DFT results

Hf₃InN₄ [Pm3̄m, no. 221], neutral In_Hf, 64-site supercell / DFT-r2SCAN (remark: doubtful) / DOS within ~0.4 eV of EF 0.290 states/eV per atom
Ni₄AuCuSn₂ [R3̄m, no. 166], Cd_Sn, 1 out of 8 / DFT-PBEsol / DOS within ~0.4 eV of EF 0.569 states/eV per atom
V5Si3 [P63/mcm] / DFT-r2SCAN / DOS within ~0.4 eV of EF 0.705 states/eV per atom / spin polarization near EF 8.87 % / largest atomic spin magnetic moment 0.728 Bohr magnetons
WGeSi [I4mm, no. 107], Mo_W, 1 out of 9 / DFT-PBEsol / DOS within ~0.4 eV of EF 0.196 states/eV per atom
Si₂CGe [Pmm2, no. 25], Sb_Si (next to 2 Ge and 2 Si), 1 out of 16 / DFT-PBE / DOS within ~0.4 eV of EF 0.148 states/eV per atom
ScCuSi [P31m], Ti substituting for Sc, 1 in 9 / DFT-PBEsol / DOS within ~0.4 eV of EF 0.288 states/eV per atom
TaMoSe₄ [P6̄m2, no. 187], (0001) biaxial strain, ε∥ = -0.75% / DFT (LDA) / DOS within ~0.4 eV of EF 0.376 states/eV per atom
VNbO₄ [P2₁, no. 4], neutral Vac_Nb, 36-site supercell / DFT-r2SCAN / DOS within ~0.4 eV of EF 0.213 states/eV per atom / spin polarization near EF 99.65 % / net magnetic moment of the simulation cell (spin only) 7 Bohr magnetons / largest atomic spin magnetic moment 1.242 Bohr magnetons
CrNiAs [P-62m], Ga substituting for As (next to 3 Cr and 6 Ni), 1 in 9 / DFT-r2SCAN / DOS within ~0.4 eV of EF 0.421 states/eV per atom / spin polarization near EF 11.65 % / net magnetic moment of the simulation cell (spin only) 30.28 Bohr magnetons / largest atomic spin magnetic moment 3.289 Bohr magnetons
WAu3 [Fm-3m] / RPBE (remark: doubtful) / DOS within ~0.4 eV of EF 0.906 states/eV per atom
Ag [Fm-3m] / DFT (LDA) (remark: doubtful) / DOS within ~0.4 eV of EF 0.284 states/eV per atom
Ga3Sn [Cm], Zn substituting for Ga (site 1 of 3), 1 in 24 / revPBE / DOS within ~0.4 eV of EF 0.276 states/eV per atom
rhenium ditelluride (ReTe₂) [Pa3̄, no. 205] / DFT-PBE (remark: doubtful) / DOS within ~0.4 eV of EF 1.028 states/eV per atom
TiWC₂ [R3̄m, no. 166] / DFT (LDA) / DOS within ~0.4 eV of EF 0.326 states/eV per atom
iron disilicide (FeSi₂) [P4/mmm, no. 123], neutral Nᵢ, 24-site supercell / DFT-PBE / DOS within ~0.4 eV of EF 0.381 states/eV per atom
ordered Sn₀.₅Ge₀.₅ [Fmmm, no. 69], Zn_Ge, 4.17% Zn-doped, under +3% (001) epitaxial strain / DFT-r2SCAN / DOS within ~0.4 eV of EF 0.450 states/eV per atom
Mo₃ReS₈ [Pmm2, no. 25], neutral V_Mo (site 3 of 3), 24-site supercell / TPSS / DOS within ~0.4 eV of EF 0.609 states/eV per atom
SnSi4Ge5 [Cm], neutral Ge vacancy (site 3 of 5), 30-atom cell / DFT-PBEsol / DOS within ~0.4 eV of EF 0.207 states/eV per atom
CuAl [Pm-3m] / DFT-PBEsol / DOS within ~0.4 eV of EF 0.319 states/eV per atom
Co3NiSi8 [Pm-3m], Cu substituting for Co, 1 in 6 / SCAN / DOS within ~0.4 eV of EF 0.186 states/eV per atom
monoclinic Cr₅Te₈, neutral Crᵢ, 26-site supercell / DFT-PBEsol / DOS within ~0.4 eV of EF 0.463 states/eV per atom / spin polarization near EF 40.34 % / net magnetic moment of the simulation cell (spin only) 33.39 Bohr magnetons / largest atomic spin magnetic moment 2.993 Bohr magnetons
ThRhAl [P31m, no. 157] / optB88-vdW / DOS within ~0.4 eV of EF 0.669 states/eV per atom
RbCu₄S₃ [P4/mmm, no. 123], neutral Cuᵢ, 32-site supercell / DFT-PBE (remark: doubtful) / DOS within ~0.4 eV of EF 0.367 states/eV per atom
VZn3 [Pm-3m], Cr substituting for V, 1 in 8 / RPBE (remark: doubtful) / DOS within ~0.4 eV of EF 0.487 states/eV per atom / spin polarization near EF 3.96 % / net magnetic moment of the simulation cell (spin only) 0.322 Bohr magnetons / largest atomic spin magnetic moment 2.220 Bohr magnetons